Computed values

Formula; Space group; Theory; Remark; Result
CaInGa3; Pmn21; DFT (r2SCAN); metallic, and in good metals electrons carry most of the heat; "K/G 1.65; longitudinal sound velocity 4.23 km s⁻¹; transverse sound velocity 2.45 km s⁻¹; mean acoustic wave velocity 2.72 km s⁻¹; ΘD 288 K; κ_min 0.64 W/m·K"
CaAg4Al6; P-6m2; DFT (r2SCAN); -; "wavelength of the dip in R(λ) 520 nm; dip reflectance 61 %"
In4SnBi4; I4/m; r2SCAN+rVV10; -; "In 5s partial density of states at the Fermi level per eV per In atom 0.15; In 5p partial density of states at the Fermi level per eV per In atom 0.27; Sn 5s partial density of states at the Fermi level per eV per Sn atom 0.10; Sn 5p partial density of states at the Fermi level per eV per Sn atom 0.34; Bi 6s partial density of states at the Fermi level per eV per Bi atom 0.032; Bi 6p partial density of states at the Fermi level per eV per Bi atom 0.67"
CuAgIn2; Amm2; DFT (r2SCAN); -; "bare intraband plasma frequency ħω_p 8.03 eV; minimum unscreened plasma energy over polarizations 7.56 eV; lowest-energy plasmon 10.82 eV; Q_LSP (−ε′/ε″) at 633 nm 0.98; opaque-surface solar absorptance α_sol 19 %; luminous transmittance of a 10 nm thick film 18 %"